DFT results

compound, system, method, remark, result
NF₃ adsorbed on the α-cristobalite SiO₂ (101) surface (4.9 single silanols nm⁻²), molecularly adsorbed at 0.61 per nm², rev-vdW-DF2//r2SCAN+rVV10, the same calculation in r2SCAN+rVV10 missed its lab check, binding energy to the surface (negative if bound) -0.18 eV
reaction of adsorbed Al(CH₃)₃ with adsorbed RuCl₄ to form adsorbed Al(CH₃)₃Cl and RuCl₃ on Ru(0001), -, harmonic transition-state theory on RPBE//rev-vdW-DF2, "a bond is so stretched that an adsorbate may be little more than its pieces; only an estimate, as no saddle converged", "log10(k_rev/s⁻¹) at 300 °C, per site at unit coverages 6.1"